| Formula | Symmetry | Case | Theory | Remark | Result |
|---|---|---|---|---|---|
| P42/nmc-phase ZrO₂ whose cation sites are 6.25% Cr and whose O sites are 1.56% vacant, the vacancies compensating the dopant | - | zero external stress, random alloy modelled by one Zr₃₀Cr₂O₆₃ SQS | DFT (LDA) | the same calculation in r2SCAN+rVV10 missed its lab check | mean static permittivity (at fixed strain) 40.7; lowest principal static permittivity (at fixed strain) 20.7; middle principal static permittivity (at fixed strain) 48.5; highest principal static permittivity (at fixed strain) 52.8 |
| (101)-oriented α-cristobalite SiO₂ with a single-silanol surface concentration of 4.9 × 10¹⁴ cm⁻² | - | Hf atom (bonded to 4 O, and to 2 O of the surface) of intact adsorbed Hf(OMe)4, surface coverage 0.61 nm⁻² | r2SCAN on r2SCAN+rVV10 geometries | - | Bader charge of Hf (ground state) 2.61 e; Bader charge of Hf (with the core hole, counting its charge) 2.76 e; adsorbate's gain of Bader electrons with the core hole (which overstates the charge transfer) 0.14 |
| cleavage of the Ge–O bond by HBr in water for the Ge(OH)₃-OGe(OH)₃ cluster model of GeO₂ | - | 3 more waters included explicitly, 1 mol dm⁻³ etchant with its components already associated, proceeds associatively | r2SCAN-D4/SMD//B3LYP-D4 | this method missed its lab check; in ωB97M-V/SMD it lies below a neighboring minimum, so is no barrier from that side | Gibbs energy of the second transition state relative to the separated reactants (H transfer, 25 °C) 12.4 kJ/mol |
| a-InGaZnO₄ (cooling rate 3 K/ps) | - | Zn atom (bonded to 3 O; to 4 O without the defect; 2.89 Å from the defect) at interstitial H (charge -1; as a hydroxyl; nearest metals Zn at 2.3 Å, Zn at 2.6 Å, Zn at 2.6 Å, In at 2.7 Å and Zn at 2.9 Å) | DFT-r2SCAN | not checked against measurements; a learned potential made the glass; metals trap two of the electrons, and in HSE06 such forms are almost never as stable as charge +1; includes a lasting rearrangement of the glass; without the cell's charged background, about 0.2 eV higher per unit of positive charge; with the core hole its sign may differ | initial-state Zn 1s binding-energy shift (relative to its element's mean in the defect-free film) 0.71 eV; initial-state Zn 1s binding-energy shift (relative to the same atom without the defect) 0.48 eV |
| 2×1-reconstructed Si₀.₅Ge₀.₅(100) surface, one H per dimer atom, after 3.3 H per square nanometre are replaced by Cl | - | cell area 1.23 nm² | HSE06//r2SCAN+rVV10 | one random arrangement of the alloy; r2SCAN+rVV10 missed its lab check on level shifts | highest occupied level of the slab (relative to vacuum) -5.93 eV; lowest unoccupied level of the slab (relative to vacuum) -4.15 eV |
| amorphous Si₄₄O₆₆ (SiOₓ, x = 1.5) | - | reaction Si-Si + NH3 → Si-NH2 + H-Si of one molecule with one Si-Si bond, at one 2.34 Å bond picked as typical, with the attacked Si bonded to 2 O and 2 Si, and the leaving Si to 4 Si at angles of 96°, 97° and 104° to the bond, before the molecule comes | r2SCAN+rVV10 | the glass is a bond-switching model | Bader charge of the attacked Si 1.58 e; Bader charge of the leaving Si 0.24 e |
| Ir(CH₂CHCH₂)₂* + H* -> Ir(CH₂CHCH₂)* + CH₃CHCH₂* on Al/Ir-terminated IrAl (110) | - | - | rev-vdW-DF2 | this method missed its lab check; a bond is so stretched that an adsorbate may be little more than its pieces; the path may not begin at the reactant's pose | activation barrier from the separately adsorbed reactants 0.85 eV |
| bare α-Al2O3(0001) | - | ordered monolayer of the thiol C11H22S (R-SH → RS* + H*, R = undec-10-enyl, H* on a surface anion), 3.41 molecules per nm², 2 per cell | BEEF-vdW on rev-vdW-DF2 geometries | not checked against measurements | reaction energy per molecule (from the uncoated surface and the gas, negative if favourable) -1.89 eV |
| gas-phase HI activation by Ru(C₆H₆) through oxidative addition to yield RuH(C₆H₆)I | - | - | collision theory for hard spheres 5 Å across | not checked against measurements; no saddle was found, and the real rate may be far lower; needs a change of spin, so may be far slower; may be far slower at low pressure | log10 of an upper bound on the rate constant in cm³ molecule⁻¹ s⁻¹ (100 °C, singlet path, high-pressure limit) -9.6; log10 of an upper bound on the rate constant in cm³ molecule⁻¹ s⁻¹ (200 °C, singlet path, high-pressure limit) -9.5; log10 of an upper bound on the rate constant in cm³ molecule⁻¹ s⁻¹ (300 °C, singlet path, high-pressure limit) -9.5; log10 of an upper bound on the rate constant in cm³ molecule⁻¹ s⁻¹ (400 °C, singlet path, high-pressure limit) -9.5 |
| amorphous phase of In-Ga-Zn-O with 5:1:6 cation stoichiometry | - | In atom (neighbours O at 2.08, 2.13, 2.18, 2.26, 2.28 and 2.44 Å; nearest metal In at 3.17 Å; 1.74 Å from the defect) at an O vacancy (charge +2; the missing O was bonded to 4 In; nearest metals In at 1.7 Å, In at 2.1 Å, In at 2.3 Å, In at 2.5 Å and Zn at 3.2 Å) | r2SCAN ΔSCF | not checked against measurements; a learned potential made the glass; includes a lasting rearrangement of the glass; without the cell's charged background, about 0.2 eV higher per unit of positive charge | core-level In 3d binding-energy shift (relative to its element's mean in the defect-free film) 0.17 eV |
| gaseous ZnMe(CF3) | - | name: methyl(trifluoromethyl)zinc | binary-encounter-Bethe (BEB) theory on Hartree-Fock orbitals with an ωB97M-V threshold | not checked against measurements | total electron-impact ionization cross section at 12 eV 0.159 Å²; total electron-impact ionization cross section at 15 eV 0.581 Å²; total electron-impact ionization cross section at 20 eV 1.96 Å²; total electron-impact ionization cross section at 30 eV 4.84 Å²; total electron-impact ionization cross section at 50 eV 7.94 Å²; total electron-impact ionization cross section at 70 eV 9.15 Å² |
| single Mo adatom on a 1-ML pseudomorphic Nb overlayer on Ta(110) | - | - | DFT-PBEsol | the same calculation in r2SCAN+rVV10 missed its lab check on metal adatoms; the added element's arrangement is assumed | adsorption energy from the free atom (negative if bound) -5.386 eV |
| O vacancy with added H near the amorphous SiO₂/amorphous InGaZnO₄ interface (model 2) | - | z = 3.2 Å into amorphous InGaZnO₄, with z = 0 at interface 1 | DFT-r2SCAN | one site in one model; a nearby site is lower; a lower state of another sort isn't counted; a lower structure may be missing; the passivant doesn't stay bonded at the defect; binding against interstitial H probably comes from the glass's unlike sites, not an attraction; includes a wider rearrangement of the stack; an unsure charge correction; not checked against measurements | binding energy (positive if bound) relative to interstitial H 5.0 Å into the amorphous InGaZnO4 (Fermi level at mid-gap of amorphous InGaZnO4) 1.75 eV |
| C₂H₆* dissociation to 2 CH₃* on Ir(111) | - | - | harmonic transition-state theory on rev-vdW-DF2 | this method missed its lab check on barriers; only an estimate, as no saddle converged | log10 of the forward rate constant in s⁻¹ (200 °C) -7.5; log10 of the forward rate constant in s⁻¹ (300 °C) -4.4; log10 of the forward rate constant in s⁻¹ (400 °C) -2.2; log10 of the backward rate constant in s⁻¹ (300 °C, per site at unit coverages) -4.6; log10 of the reaction probability per collision from the gas (300 °C) -16.3 |
| bare (0001) face of ruthenium | - | reaction RuO4 → RuO3* + O* at a full inhibitor layer of benzenethiol (bound by PhSH → C6H5* + S* + ½ H2; 1.9 per nm²), supercell area of 1.57 nm² | optB88-vdW//r2SCAN+rVV10 | not checked against measurements; other bonds change too | reaction energy (from the separated reactants to the adsorbed products) -4.52 eV |
| rutile SnO₂ | P4₂/mnm | hydrogen incorporated on the oxygen sublattice (H_O) | DFT-r2SCAN | - | Bader charge of the H atom (defect charge +1) -0.51 e |
| antipolar orthorhombic Hf₀.₅Zr₀.₅O₂ (Pbca) with 12.5 cat.% Al, 6.25 cat.% Si and charge-compensating oxygen vacancies (3.12% of O sites) | - | zero external stress, random alloy modelled by one Hf₁₃Zr₁₃Al₄Si₂O₆₂ SQS | DFT-PBEsol | not checked against measurements; the polar phase is strongly distorted | energy relative to the polar Pca21 phase -16.9 meV per formula unit |
| zinc-blende GaSb | F-43m | Al on Ga's site, neutral | DFT-HSE06 | - | distance from Al to Sb (the 4 nearest Sb) 2.66 Å; stretching force constant between Al and Sb (the 4 nearest Sb) 5.6 eV/Å² |
| CH₃C(CH)N(ads) → CH₂C(CH)N(ads) + H(ads) on hexagonal MoSi₂(101̄1) (Si termination) | - | - | harmonic transition-state theory on rev-vdW-DF2 | this method missed its lab check on barriers | log10 of the forward rate constant in s⁻¹ (200 °C) 3.7; log10 of the forward rate constant in s⁻¹ (300 °C) 5.3; log10 of the forward rate constant in s⁻¹ (400 °C) 6.4; log10 of the backward rate constant in s⁻¹ (300 °C, per site at unit coverages) 6.5 |
| unsupported 6-cation-layer Hf₀.₅Zr₀.₅O₂ (101) slab cleaved from the tetragonal P42/nmc phase | - | indexed on a 3.6 × 3.6 × 5.2 Å cell, Hf and Zr in alternate planes, bare, doped with 1 Ti for Hf per 45 Å² cell, dopants in the middle layers | one-shot HSE06 on r2SCAN+rVV10 orbitals and geometries | not checked against measurements | solution energy (taking up rutile TiO2 and giving off monoclinic HfO2) 0.207 eV per Ti |
| graphite (0001) | - | one impact of a neutral 5 eV Ar atom, incident axis tilted 60° from the surface normal, two top-layer C atoms 1.38 and 1.31 Å off axis, slab T = 0 K | r2SCAN molecular dynamics | not checked against measurements; the total energy wasn't well conserved; the error in the total energy is over a tenth of the energy lost; one trajectory, not a mean | kinetic energy of the reflected Ar 3.82 eV; share of its energy that the reflected Ar keeps 76.3 % |
| reaction Si(CF₃)F₂(g) + e⁻ → SiF₂(g) + CF₃⁻(g) | - | - | r2SCAN-D4//ωB97X-D3(BJ) | not checked against measurements | thermochemical threshold energy at 0 K 0.06 eV |
| amorphous In-Ga-Zn oxide (In:Ga:Zn = 2:1:2) | - | O atom (bonded to 2 In and 1 Zn; to 2 In and 2 Zn without the defect; 1.46 Å from the defect) at interstitial H (charge -1; as a hydroxyl; nearest metals Zn at 2.3 Å, Zn at 2.4 Å, In at 2.5 Å, In at 2.7 Å and In at 3.3 Å) | HSE06 on r2SCAN geometries | such values missed their lab check; a learned potential made the glass; metals trap two of the electrons, and in HSE06 such forms are almost never as stable as charge +1; includes a lasting rearrangement of the glass | quadrupole coupling C_Q of ¹⁷O 3.43 MHz |
| orthorhombic ordered Hf₀.₅Zr₀.₅O₂ | Cmmm | phosphorus incorporated on the oxygen sublattice (P_O), site 4g, first coordination shell of 1 Hf and 2 Zr, d_avg = 2.10 Å | r2SCAN with HSE06 band edges | the host's gap may be too narrow; this method missed its lab check | transition level above valence band (+3/-1) 3.13 eV; transition level below conduction band (+3/-1) 2.16 eV |